Computed values

Q: What does PBE0-D3(BJ) give for the gas-phase reaction TeH(SH) → Te + H2S?
A: The transition-state imaginary wavenumber (magnitude) is 734 cm-1, the length of the Te-H bond being cleaved at the first-order saddle point is 1.900 angstrom, the length of the Te-S bond being cleaved at the first-order saddle point is 2.528 angstrom and the S-H distance of the forming bond at the TS is 1.552 angstrom.

Task: estimate the PBE0-D3(BJ) result for the gas-phase reaction Ge(OEt)4 + NH3 → Ge(NH2)(OEt)3 + EtOH.
Answer: transition-state imaginary wavenumber (magnitude) 1091 cm-1, length of the N-H bond being cleaved at the first-order saddle point 1.242 angstrom, length of the Ge-O bond being cleaved at the first-order saddle point 2.065 angstrom, O-H distance of the forming bond at the TS 1.238 angstrom and Ge-N distance of the forming bond at the TS 1.964 angstrom

Q: What does PBE0-D3(BJ) give for the gas-phase reaction AsI3 + H2O → AsI2(OH) + HI?
A: The transition-state imaginary wavenumber (magnitude) is 734 cm-1, the length of the O-H bond being cleaved at the first-order saddle point is 1.254 angstrom, the length of the As-I bond being cleaved at the first-order saddle point is 3.340 angstrom, the I-H distance of the forming bond at the TS is 1.853 angstrom and the As-O distance of the forming bond at the TS is 1.887 angstrom.

Q: What does PBE0-D3(BJ) give for the gas-phase reaction RuF5 + H2 → RuHF4 + HF?
A: The transition-state imaginary wavenumber (magnitude) is 1237 cm-1, the d(H-H) of the breaking bond in the transition state is 1.001 angstrom, the length of the Ru-F bond being cleaved at the first-order saddle point is 2.001 angstrom, the F-H distance of the forming bond at the TS is 1.238 angstrom and the Ru-H distance of the forming bond at the TS is 1.787 angstrom.

Task: estimate the PBE0-D3(BJ) result for the gas-phase reaction TiI4 + SiH4 → TiHI3 + SiH3I.
Answer: transition-state imaginary wavenumber (magnitude) 239 cm-1, length of the Si-H bond being cleaved at the first-order saddle point 1.637 angstrom, length of the Ti-I bond being cleaved at the first-order saddle point 2.832 angstrom, Ti-H distance of the forming bond at the TS 1.808 angstrom and I-Si distance of the forming bond at the TS 2.720 angstrom

Q: What does PBE0-D3(BJ) give for the gas-phase reaction TaCl4(NEtMe) → TaCl4(NHMe) + C2H4?
A: The transition-state imaginary wavenumber (magnitude) is 844 cm-1, the length of the C-H bond being cleaved at the first-order saddle point is 1.235 angstrom, the length of the N-C bond being cleaved at the first-order saddle point is 2.478 angstrom and the N-H distance of the forming bond at the TS is 1.850 angstrom.

Task: estimate the PBE0-D3(BJ) result for the gas-phase reaction W(OiPr)6 → WH(OiPr)5 + Me2CO.
Answer: transition-state imaginary wavenumber (magnitude) 240 cm-1, length of the C-H bond being cleaved at the first-order saddle point 1.722 angstrom, length of the W-O bond being cleaved at the first-order saddle point 2.602 angstrom and W-H distance of the forming bond at the TS 1.754 angstrom

Task: estimate the PBE0-D3(BJ) result for the gas-phase reaction Rh(tfac)3 + H2 → RhH(tfac)2 + Htfac (tfac: trifluoroacetylacetonato).
Answer: transition-state imaginary wavenumber (magnitude) 335 cm-1, d(H-H) of the breaking bond in the transition state 0.759 angstrom, length of the Rh-O bond being cleaved at the first-order saddle point 2.762 angstrom, O-H distance of the forming bond at the TS 1.937 angstrom and Rh-H distance of the forming bond at the TS 2.247 angstrom

Task: estimate the PBE0-D3(BJ) result for the gas-phase reaction TiCp(NMe2)3 + H2O → Ti(NMe2)3(OH) + CpH.
Answer: transition-state imaginary wavenumber (magnitude) 901 cm-1, length of the O-H bond being cleaved at the first-order saddle point 1.355 angstrom, length of the Ti-C bond being cleaved at the first-order saddle point 3.661 angstrom, C-H distance of the forming bond at the TS 1.293 angstrom and Ti-O distance of the forming bond at the TS 1.988 angstrom

Q: What does PBE0-D3(BJ) give for the gas-phase reaction Mo(MeCp)(CO)2(NO) + NH3 → Mo(NH2)(CO)2(NO) + MeCpH?
A: The transition-state imaginary wavenumber (magnitude) is 442 cm-1, the length of the N-H bond being cleaved at the first-order saddle point is 1.616 angstrom, the length of the Mo-C bond being cleaved at the first-order saddle point is 3.174 angstrom, the C-H distance of the forming bond at the TS is 1.195 angstrom and the Mo-N distance of the forming bond at the TS is 2.153 angstrom.

Q: What does PBE0-D3(BJ) give for the gas-phase reaction PH2(OMe) → PH3 + HCHO?
A: The transition-state imaginary wavenumber (magnitude) is 1074 cm-1, the length of the C-H bond being cleaved at the first-order saddle point is 1.950 angstrom, the length of the P-O bond being cleaved at the first-order saddle point is 1.573 angstrom and the P-H distance of the forming bond at the TS is 1.438 angstrom.

Task: estimate the PBE0-D3(BJ) result for the gas-phase reaction InH2(OEt) → InH3 + MeCHO.
Answer: transition-state imaginary wavenumber (magnitude) 593 cm-1, length of the C-H bond being cleaved at the first-order saddle point 1.768 angstrom, length of the In-O bond being cleaved at the first-order saddle point 2.266 angstrom and In-H distance of the forming bond at the TS 1.849 angstrom

Task: estimate the PBE0-D3(BJ) result for the gas-phase reaction Ir(thd)(C2H4)2 + H2 → IrH(C2H4)2 + Hthd (thd: 2,2,6,6-tetramethyl-3,5-heptanedionato).
Answer: transition-state imaginary wavenumber (magnitude) 423 cm-1, d(H-H) of the breaking bond in the transition state 0.908 angstrom, length of the Ir-O bond being cleaved at the first-order saddle point 2.919 angstrom, O-H distance of the forming bond at the TS 1.488 angstrom and Ir-H distance of the forming bond at the TS 1.734 angstrom

Q: What does PBE0-D3(BJ) give for the gas-phase reaction PF3 + H2O → PF2(OH) + HF?
A: The transition-state imaginary wavenumber (magnitude) is 430 cm-1, the length of the O-H bond being cleaved at the first-order saddle point is 1.042 angstrom, the length of the P-F bond being cleaved at the first-order saddle point is 1.948 angstrom, the F-H distance of the forming bond at the TS is 1.403 angstrom and the P-O distance of the forming bond at the TS is 1.848 angstrom.

Q: What does PBE0-D3(BJ) give for the gas-phase reaction SiH2(NHtBu)2 + HF → SiHF(NHtBu)2 + H2?
A: The transition-state imaginary wavenumber (magnitude) is 912 cm-1, the length of the F-H bond being cleaved at the first-order saddle point is 1.228 angstrom, the length of the Si-H bond being cleaved at the first-order saddle point is 1.732 angstrom, the length of the incipient H-H bond at the saddle point is 0.943 angstrom and the Si-F distance of the forming bond at the TS is 2.046 angstrom.

Q: What does PBE0-D3(BJ) give for the gas-phase reaction Al(CH3CH(CH2)CH3)2Cp → Al(CH3CH(CH2)CH3)(CH3)Cp + CH3CHCH2 (remark: a bond opens before this saddle, over an unknown barrier)?
A: The ν_imag of the transition state (magnitude) is 446 cm-1, the d_TS(C–C) of the breaking bond is 2.152 angstrom, the transition-state Al–C bond length for the bond being broken is 2.032 angstrom and the length of the forming Al-C bond in the transition state is 2.161 angstrom.

Task: estimate the PBE0-D3(BJ) result for the gas-phase reaction ZrCl4 + HF → ZrFCl3 + HCl.
Answer: transition-state imaginary wavenumber (magnitude) 467 cm-1, length of the F-H bond being cleaved at the first-order saddle point 1.205 angstrom, length of the Zr-Cl bond being cleaved at the first-order saddle point 2.661 angstrom, Cl-H distance of the forming bond at the TS 1.496 angstrom and Zr-F distance of the forming bond at the TS 2.089 angstrom

Task: estimate the PBE0-D3(BJ) result for the gas-phase reaction GeMe3(iBu) → GeHMe3 + Me2C=CH2.
Answer: transition-state imaginary wavenumber (magnitude) 830 cm-1, length of the C-H bond being cleaved at the first-order saddle point 1.742 angstrom, length of the Ge-C bond being cleaved at the first-order saddle point 2.354 angstrom and Ge-H distance of the forming bond at the TS 1.759 angstrom

Q: What does PBE0-D3(BJ) give for the gas-phase reaction BMe2(NHEt) → BHMe2 + HN=CHMe?
A: The transition-state imaginary wavenumber (magnitude) is 213 cm-1, the length of the C-H bond being cleaved at the first-order saddle point is 2.011 angstrom, the length of the B-N bond being cleaved at the first-order saddle point is 1.733 angstrom and the B-H distance of the forming bond at the TS is 1.252 angstrom.

Q: What does ωB97M-V give for the gas-phase reaction AlCl3 + H2S → AlCl2(SH) + HCl?
A: The transition-state imaginary wavenumber (magnitude) is 485 cm-1, the length of the S-H bond being cleaved at the first-order saddle point is 1.859 angstrom, the length of the Al-Cl bond being cleaved at the first-order saddle point is 2.382 angstrom, the Cl-H distance of the forming bond at the TS is 1.444 angstrom and the Al-S distance of the forming bond at the TS is 2.275 angstrom.

Q: What does PBE0-D3(BJ) give for the gas-phase reaction Rh(OAc)3 + H2 → RhH(OAc)2 + AcOH?
A: The transition-state imaginary wavenumber (magnitude) is 346 cm-1, the d(H-H) of the breaking bond in the transition state is 0.762 angstrom, the length of the Rh-O bond being cleaved at the first-order saddle point is 2.639 angstrom, the O-H distance of the forming bond at the TS is 2.089 angstrom and the Rh-H distance of the forming bond at the TS is 2.282 angstrom.

Q: What does PBE0-D3(BJ) give for the gas-phase reaction ZnH(tBu) → ZnH2 + Me2C=CH2?
A: The transition-state imaginary wavenumber (magnitude) is 925 cm-1, the length of the C-H bond being cleaved at the first-order saddle point is 1.633 angstrom, the length of the Zn-C bond being cleaved at the first-order saddle point is 2.087 angstrom and the Zn-H distance of the forming bond at the TS is 1.668 angstrom.

Task: estimate the PBE0-D3(BJ) result for the gas-phase reaction ZrCp2Me2 + HF → ZrCp2MeF + CH4.
Answer: transition-state imaginary wavenumber (magnitude) 167 cm-1, length of the F-H bond being cleaved at the first-order saddle point 1.026 angstrom, length of the Zr-C bond being cleaved at the first-order saddle point 2.407 angstrom, C-H distance of the forming bond at the TS 1.570 angstrom and Zr-F distance of the forming bond at the TS 2.634 angstrom

Task: estimate the PBE0-D3(BJ) result for the gas-phase reaction SiH3N(C(CH3)(NCH3))(CH3) → SiHN(C(CH3)(NCH3))(CH3) + H2.
Answer: ν_imag of the transition state (magnitude) 1222 cm-1, shortest Si-H distance in the transition state (breaking bond) 1.526 Å, longest Si-H distance in the transition state (breaking bond) 1.764 Å and H···H distance in the TS, forming bond 1.187 angstrom

Task: estimate the PBE0-D3(BJ) result for the gas-phase reaction SiH3(SH) → SiH2 + H2S.
Answer: transition-state imaginary wavenumber (magnitude) 704 cm-1, length of the Si-H bond being cleaved at the first-order saddle point 1.707 angstrom, length of the Si-S bond being cleaved at the first-order saddle point 2.498 angstrom and S-H distance of the forming bond at the TS 1.548 angstrom

Task: estimate the PBE0-D3(BJ) result for the gas-phase reaction GeMe3(tBu) → GeHMe3 + Me2C=CH2.
Answer: transition-state imaginary wavenumber (magnitude) 848 cm-1, length of the C-H bond being cleaved at the first-order saddle point 1.733 angstrom, length of the Ge-C bond being cleaved at the first-order saddle point 2.416 angstrom and Ge-H distance of the forming bond at the TS 1.778 angstrom

Q: What does PBE0-D3(BJ) give for the gas-phase reaction Sn(OiPr)2 → Sn(OH)(OiPr) + propene?
A: The transition-state imaginary wavenumber (magnitude) is 1872 cm-1, the length of the C-H bond being cleaved at the first-order saddle point is 1.375 angstrom, the length of the O-C bond being cleaved at the first-order saddle point is 1.945 angstrom and the O-H distance of the forming bond at the TS is 1.263 angstrom.

Q: What does PBE0-D3(BJ) give for the gas-phase reaction Hf(CH3)2Cp2 → Hf(cyclo[CCHCHCHCH])(CH3)Cp + CH4?
A: The ν_imag of the transition state (magnitude) is 789 cm-1, the transition-state C–H bond length for the bond being broken is 1.648 angstrom, the transition-state Hf–C bond length for the bond being broken is 2.471 angstrom and the length of the forming C-H bond in the transition state is 1.275 angstrom.

Q: What does PBE0-D3(BJ) give for the gas-phase reaction SnCl3(NEtMe) → SnCl3(NHMe) + C2H4?
A: The transition-state imaginary wavenumber (magnitude) is 1248 cm-1, the length of the C-H bond being cleaved at the first-order saddle point is 1.671 angstrom, the length of the N-C bond being cleaved at the first-order saddle point is 1.538 angstrom and the N-H distance of the forming bond at the TS is 1.158 angstrom.

Task: estimate the PBE0-D3(BJ) result for the gas-phase reaction Al(MeCp)(CH3)2 → AlH(CH3)2 + cyclo[C(CH2)CHCHCHCH] (remark: a bond opens before this saddle, over an unknown barrier).
Answer: ν_imag of the transition state (magnitude) 423 cm-1, transition-state C–H bond length for the bond being broken 1.902 angstrom, transition-state Al–C bond length for the bond being broken 2.348 angstrom and length of the forming Al-H bond in the transition state 1.655 angstrom

Task: estimate the PBE0-D3(BJ) result for the gas-phase reaction Zn(C2H5)(acac) → ZnH(acac) + C2H4 (acac: acetylacetonate).
Answer: ν_imag of the transition state (magnitude) 809 cm-1, transition-state C–H bond length for the bond being broken 1.665 angstrom, transition-state Zn–C bond length for the bond being broken 2.096 angstrom and length of the forming Zn-H bond in the transition state 1.671 angstrom

Q: What does PBE0-D3(BJ) give for the gas-phase reaction Zn(tBu)2 → ZnH(tBu) + Me2C=CH2?
A: The transition-state imaginary wavenumber (magnitude) is 900 cm-1, the length of the C-H bond being cleaved at the first-order saddle point is 1.612 angstrom, the length of the Zn-C bond being cleaved at the first-order saddle point is 2.089 angstrom and the Zn-H distance of the forming bond at the TS is 1.674 angstrom.